r2SCAN+D3(BJ) run on AlNbSe2Te2 (No. 187) finished: N(E) within ~0.2 eV of E_F = 1.074 states/eV per atom
WC run on In2Ga2SbBi3 (No. 6), biaxially strained by -1.2% in the (001) plane (remark: doubtful) finished: N(E) within ~0.2 eV of E_F = 0.310 states/eV per atom
PBE+D3(BJ) run on ZrPt2Se6 (P-3m1) finished: N(E) within ~0.2 eV of E_F = 0.148 states/eV per atom
revPBE run on titanium niobium tantalum carbide (Ti2NbTa2C5) (No. 160), biaxially strained by +1% in the (10-10) plane finished: N(E) within ~0.2 eV of E_F = 0.311 states/eV per atom
DFT-PBE run on intermetallic AuCuIn8 (No. 21), biaxially strained by -4.5% in the (001) plane (remark: doubtful) finished: N(E) within ~0.2 eV of E_F = 0.417 states/eV per atom
DFT-PBEsol run on A15 V3Ge (remark: doubtful: the average over energy may be far from the value at the Fermi level itself, and can even change the other way) finished: N(E) within ~0.2 eV of E_F = 1.534 states/eV per atom
DFT-PBEsol run on hcp Pd (P63/mmc) finished: N(E) within ~0.2 eV of E_F = 2.358 states/eV per atom
DFT-PBEsol run on lanthanum palladium germanide (LaPd2Ge2) (No. 139) finished: N(E) within ~0.2 eV of E_F = 0.556 states/eV per atom
DFT-PBE run on Si4C3Ge (No. 156), under 1.5 GPa pressure finished: N(E) within ~0.2 eV of E_F = 0.223 states/eV per atom
optB88-vdW run on CrNbCN (No. 160) finished: N(E) within ~0.2 eV of E_F = 0.383 states/eV per atom, mean Fermi speed = 3.517 10⁵ m/s, DOS spin polarization near E_F = 1.28 %, largest on-site spin moment = 1.956 Bohr magnetons
RPBE run on GeSi6C (No. 6), under uniaxial strain of +2.4% in the [010] direction finished: N(E) within ~0.2 eV of E_F = 0.077 states/eV per atom
DFT-PBEsol run on B2 AuCd (Pm-3m), -0.5% biaxial strain in the (110) plane finished: N(E) within ~0.2 eV of E_F = 0.241 states/eV per atom, mean Fermi speed = 15.18 10⁵ m/s, strain energy = 0.580 meV atom⁻¹, average in-plane stress (tensile positive) = -0.892 GPa
vdW-DF-cx run on intermetallic Be5Zn (No. 191), with the lattice vectors of Be5Sc finished: N(E) within ~0.2 eV of E_F = 0.176 states/eV per atom
BLYP run on ruthenium niobium nitride (RuNbN2) (No. 156) finished: N(E) within ~0.2 eV of E_F = 0.409 states/eV per atom, mean Fermi speed = 5.186 10⁵ m/s
DFT (LDA) run on HfSi3C2Ge2 (No. 156), under 4 GPa pressure finished: N(E) within ~0.2 eV of E_F = 0.268 states/eV per atom
PBE+D3(BJ) run on intermetallic Ti2W3 (No. 69), biaxially strained by -1.5% in the (010) plane finished: N(E) within ~0.2 eV of E_F = 1.075 states/eV per atom, strain energy = 8.100 meV atom⁻¹, average in-plane stress (tensile positive) = -5.700 GPa
DFT-PBEsol run on intermetallic NiRu (No. 123) finished: N(E) within ~0.2 eV of E_F = 1.321 states/eV per atom, mean Fermi speed = 3.864 10⁵ m/s, G_VRH = 134.5 GPa, modulus of elasticity (Hill average) = 349.2 GPa, second-order elastic constant C11 = 443.9 GPa, second-order elastic constant C12 = 213.7 GPa
DFT-PBE run on intermetallic HfAu2 (No. 139) finished: N(E) within ~0.2 eV of E_F = 0.481 states/eV per atom, mean Fermi speed = 3.049 10⁵ m/s
RPBE run on Si2CGe (R3m), +4.5% biaxial strain in the (0001) plane, other dimensions held finished: N(E) within ~0.2 eV of E_F = 0.062 states/eV per atom
DFT-PBEsol run on intermetallic Sc2AuSn (No. 216) finished: N(E) within ~0.2 eV of E_F = 1.954 states/eV per atom, mean Fermi speed = 1.387 10⁵ m/s
r2SCAN+D3(BJ) run on NbNBr (No. 31), under uniaxial strain of +1% in the [100] direction finished: N(E) within ~0.2 eV of E_F = 0.426 states/eV per atom, strain energy = 1.055 meV atom⁻¹, σ (uniaxial, tension positive) = 1.475 GPa
PBE+U run on cubic perovskite BaMoO3 finished: N(E) within ~0.2 eV of E_F = 0.402 states/eV per atom
DFT-r2SCAN run on strontium hafnium niobium oxide (Sr2HfNbO6) (No. 87), biaxially strained by -0.75% in the (100) plane finished: N(E) within ~0.2 eV of E_F = 0.251 states/eV per atom, strain energy = 1.700 meV atom⁻¹, average in-plane stress (tensile positive) = -2.583 GPa
DFT-PBE run on Hg2SnSe2Te (No. 139), with the lattice vectors of Pb2SnSe2Te finished: N(E) within ~0.2 eV of E_F = 0.325 states/eV per atom
r2SCAN+rVV10 run on TiIrAl2 (I4/mmm) finished: N(E) within ~0.2 eV of E_F = 0.601 states/eV per atom, mean Fermi speed = 3.260 10⁵ m/s, DOS spin polarization near E_F = 78.24 %, largest on-site spin moment = 0.981 Bohr magnetons
r2SCAN+rVV10 run on CdGe2SiTe5 (No. 156) finished: N(E) within ~0.2 eV of E_F = 0.547 states/eV per atom
SCAN run on Mg4As2Te (No. 123) finished: N(E) within ~0.2 eV of E_F = 0.420 states/eV per atom
DFT-r2SCAN run on HfSb (Pm-3m), on the lattice of HfPb finished: N(E) within ~0.2 eV of E_F = 1.056 states/eV per atom, mean Fermi speed = 4.716 10⁵ m/s
LAK run on intermetallic Sr2Pd2In (No. 15) finished: N(E) within ~0.2 eV of E_F = 0.359 states/eV per atom
LDA (VWN) run on ThS (Fm-3m) finished: N(E) within ~0.2 eV of E_F = 0.656 states/eV per atom, mean Fermi speed = 5.906 10⁵ m/s
WC run on Pb2CGe (No. 156), under 8 GPa pressure finished: N(E) within ~0.2 eV of E_F = 0.323 states/eV per atom
LAK run on Hf (hafnium metal) (No. 225) finished: N(E) within ~0.2 eV of E_F = 1.202 states/eV per atom, mean Fermi speed = 4.535 10⁵ m/s